DFT results

At the harmonic transition-state theory on RPBE//rev-vdW-DF2 level, the reaction Ti(CH3CH(CH3)O)2* + H* → Ti(CH3CH(CH3)O)* + CH3CH(CH3)OH* on Si-terminated C54-TiSi2(111) (remark: the saddle is only one stage's, and another may be higher; DFT didn't follow the whole path) shows a log10 of the forward rate constant in s⁻¹ (200 °C, per site at unit coverages) of 2.3, a log10 of the forward rate constant in s⁻¹ (300 °C, per site at unit coverages) of 4.3, a log10 of the forward rate constant in s⁻¹ (400 °C, per site at unit coverages) of 5.7 and a log10 of the backward rate constant in s⁻¹ (300 °C, per site at unit coverages) of 8.4.

According to harmonic transition-state theory on r2SCAN+rVV10//rev-vdW-DF2, the Ru(0001) surface reaction step RuF5(s) + SiH3(s) → RuF4(s) + SiH3F(s), with (s) denoting an adsorbed surface species (remark: the same calculation in rev-vdW-DF2 missed its lab check on barriers; a lower path, on which other bonds change too, may exist; a reactant or product has no intact minimum; further bonds break past the saddle) has a log10 of the forward rate constant in s⁻¹ (200 °C, per site at unit coverages) of 1.4, a log10 of the forward rate constant in s⁻¹ (300 °C, per site at unit coverages) of 3.3 and a log10 of the forward rate constant in s⁻¹ (400 °C, per site at unit coverages) of 4.6.

At the harmonic transition-state theory on rev-vdW-DF2 level, the splitting of adsorbed SiHBr3 into adsorbed SiBr3 and one hydrogen adatom on the silicon-terminated (10-11) plane of hexagonal MoSi2 (remark: this method missed its lab check on barriers; DFT didn't follow the whole path) shows a log10 of the forward rate constant in s⁻¹ (200 °C) of 10.3, a log10 of the forward rate constant in s⁻¹ (300 °C) of 10.7, a log10 of the forward rate constant in s⁻¹ (400 °C) of 11.0 and a log10 of the reaction probability per collision from the gas (300 °C) of -2.0.

At the harmonic transition-state theory on optB88-vdW//rev-vdW-DF2 level, the reaction C6H6* → cyclo[CCHCHCHCHCH]* + H* on Mo(111) (remark: the same calculation in rev-vdW-DF2 missed its lab check on barriers) shows a log10 of the forward rate constant in s⁻¹ (200 °C) of 4.1, a log10 of the forward rate constant in s⁻¹ (300 °C) of 5.7, a log10 of the forward rate constant in s⁻¹ (400 °C) of 6.9, a log10 of the backward rate constant in s⁻¹ (300 °C, per site at unit coverages) of 5.8 and a log10 of the reaction probability per collision from the gas (300 °C) of 0.0.

According to harmonic transition-state theory on rev-vdW-DF2, the reaction Ni(cyclo[CCHCHCHCH])(NO)* → Ni(NO)* + cyclo[CCHCHCHCH]* on Ni-terminated δ-Ni2Si(100) (axes b < a < c) (remark: this method missed its lab check on barriers) has a log10 of the forward rate constant in s⁻¹ (200 °C) of 6.7, a log10 of the forward rate constant in s⁻¹ (300 °C) of 7.8, a log10 of the forward rate constant in s⁻¹ (400 °C) of 8.6 and a log10 of the backward rate constant in s⁻¹ (300 °C, per site at unit coverages) of 8.5.

At the harmonic transition-state theory on optB88-vdW//rev-vdW-DF2 level, the reaction TaCp2* → Ta(cyclo[CCHCHCHCH])(Cp)* + H* on Si-terminated TaSi2(10-12) (remark: the same calculation in rev-vdW-DF2 missed its lab check on barriers; the surface itself rearranges) shows a log10 of the forward rate constant in s⁻¹ (200 °C) of 10.1, a log10 of the forward rate constant in s⁻¹ (300 °C) of 10.5, a log10 of the forward rate constant in s⁻¹ (400 °C) of 10.8 and a log10 of the backward rate constant in s⁻¹ (300 °C, per site at unit coverages) of 2.5.

According to harmonic transition-state theory on rev-vdW-DF2, the reaction Co(tmeda)Cl2* + SiH3* → Co(tmeda)Cl* + SiH3Cl* on Co/Si-terminated CoSi(100) (tmeda: tetramethylethylenediamine) (remark: this method missed its lab check on barriers; the barrier may be far too high, as the path may not begin at the reactant's lowest pose) has a log10 of the forward rate constant in s⁻¹ (200 °C, per site at unit coverages) of 6.3, a log10 of the forward rate constant in s⁻¹ (300 °C, per site at unit coverages) of 7.6, a log10 of the forward rate constant in s⁻¹ (400 °C, per site at unit coverages) of 8.4 and a log10 of the backward rate constant in s⁻¹ (300 °C, per site at unit coverages) of 9.8.

According to harmonic transition-state theory on optB88-vdW//rev-vdW-DF2, the elementary step Ru(PF3)4* + * → Ru(PF3)3* + PF3* on Al-terminated RuAl(100) (remark: the same calculation in rev-vdW-DF2 missed its lab check on barriers) has a log10 of the forward rate constant in s⁻¹ (200 °C) of 2.6, a log10 of the forward rate constant in s⁻¹ (300 °C) of 4.5 and a log10 of the forward rate constant in s⁻¹ (400 °C) of 5.8.

At the harmonic transition-state theory on RPBE//rev-vdW-DF2 level, Rh(211): cyclo[CH(O)CH2CH2CHCHCH2CH2CH]* → cyclo[CCH2CH2CH(O)CHCH2CH2CH]* + H* shows a log10 of the forward rate constant in s⁻¹ (200 °C) of 9.0, a log10 of the forward rate constant in s⁻¹ (300 °C) of 9.7, a log10 of the forward rate constant in s⁻¹ (400 °C) of 10.2 and a log10 of the backward rate constant in s⁻¹ (300 °C, per site at unit coverages) of 7.0.

According to harmonic transition-state theory on r2SCAN+rVV10//rev-vdW-DF2, the reaction CCH2CH2CCCHCHC* → CCH2CH2C* + CCHCHC* on Ir(111) (remark: the same calculation in rev-vdW-DF2 missed its lab check on barriers) has a log10 of the forward rate constant in s⁻¹ (200 °C) of -3.2, a log10 of the forward rate constant in s⁻¹ (300 °C) of -0.3, a log10 of the forward rate constant in s⁻¹ (400 °C) of 1.7 and a log10 of the backward rate constant in s⁻¹ (300 °C, per site at unit coverages) of -5.3.

At the harmonic transition-state theory on RPBE//rev-vdW-DF2 level, the reaction Co(EtCp)* → Co(cyclo[C(CHCH3)CHCHCHCH])* + H* on Al/Co-terminated CoAl(110) (remark: the program warned about an electronic state) shows a log10 of the forward rate constant in s⁻¹ (200 °C) of 5.0, a log10 of the forward rate constant in s⁻¹ (300 °C) of 6.3, a log10 of the forward rate constant in s⁻¹ (400 °C) of 7.3 and a log10 of the backward rate constant in s⁻¹ (300 °C, per site at unit coverages) of 8.5.

At the harmonic transition-state theory on rev-vdW-DF2 level, CCH2OH* → CH2C* + OH* on Co(0001) (remark: this method missed its lab check on barriers) shows a log10 of the forward rate constant in s⁻¹ (200 °C) of 6.1, a log10 of the forward rate constant in s⁻¹ (300 °C) of 7.2, a log10 of the forward rate constant in s⁻¹ (400 °C) of 8.0 and a log10 of the backward rate constant in s⁻¹ (300 °C, per site at unit coverages) of 0.3.

At the harmonic transition-state theory on rev-vdW-DF2 level, the reaction AlH(N(CH3)2)* → Al(N(CH3)2)* + H* on Al-terminated Al3Ti(110) (remark: this method missed its lab check on barriers) shows a log10 of the forward rate constant in s⁻¹ (200 °C) of 5.4, a log10 of the forward rate constant in s⁻¹ (300 °C) of 6.7, a log10 of the forward rate constant in s⁻¹ (400 °C) of 7.6 and a log10 of the backward rate constant in s⁻¹ (300 °C, per site at unit coverages) of 11.2.

At the harmonic transition-state theory on r2SCAN+rVV10//rev-vdW-DF2 level, the conversion of adsorbed MoO(NH)Cl4 to adsorbed MoO(HCl)NCl3 on Mo/N-terminated β-Mo2N(001) (remark: the same calculation in rev-vdW-DF2 missed its lab check on barriers; the barrier may be too low, as DFT didn't follow the whole path) shows a log10 of the forward rate constant in s⁻¹ (200 °C) of -1.6, a log10 of the forward rate constant in s⁻¹ (300 °C) of 1.0, a log10 of the forward rate constant in s⁻¹ (400 °C) of 2.9 and a log10 of the backward rate constant in s⁻¹ (300 °C) of 2.0.

At the harmonic transition-state theory on r2SCAN+rVV10//rev-vdW-DF2 level, the reaction Ti(CH3CH(CH3)O)2(NH3)* → Ti(CH3CH(CH3)O)2(NH2)* + H* on N/Ti-terminated TiN(100) (remark: the same calculation in rev-vdW-DF2 missed its lab check on barriers; the barrier may be too low, as DFT didn't follow the whole path) shows a log10 of the forward rate constant in s⁻¹ (200 °C) of 9.0, a log10 of the forward rate constant in s⁻¹ (300 °C) of 9.5, a log10 of the forward rate constant in s⁻¹ (400 °C) of 9.9 and a log10 of the backward rate constant in s⁻¹ (300 °C, per site at unit coverages) of 4.2.

At the harmonic transition-state theory on RPBE//rev-vdW-DF2 level, the reaction WF3* → WF2* + F* on W(110) shows a log10 of the forward rate constant in s⁻¹ (200 °C) of 7.0, a log10 of the forward rate constant in s⁻¹ (300 °C) of 8.1, a log10 of the forward rate constant in s⁻¹ (400 °C) of 8.8 and a log10 of the backward rate constant in s⁻¹ (300 °C, per site at unit coverages) of 8.7.